First-principles data

We ran rev-vdW-DF2 on a 3 ML film of WSe₂ with layer sequence (AbA)(BcB)(CaC) (sites lettered from the bottom, anions in capitals, doped by two symmetric gates, carriers at 300 K, atoms held fixed) (remark: not checked against measurements) and found that its carrier fraction in layer 1 (counted from the bottom) at 1×10¹³ cm⁻² electron doping is 0.38, its carrier fraction in layer 2 (counted from the bottom) at 1×10¹³ cm⁻² electron doping is 0.43, its carrier fraction in layer 3 (counted from the bottom) at 1×10¹³ cm⁻² electron doping is 0.19, its carrier fraction in layer 1 (counted from the bottom) at 3×10¹³ cm⁻² electron doping is 0.37, its carrier fraction in layer 2 (counted from the bottom) at 3×10¹³ cm⁻² electron doping is 0.40 and its carrier fraction in layer 3 (counted from the bottom) at 3×10¹³ cm⁻² electron doping is 0.23.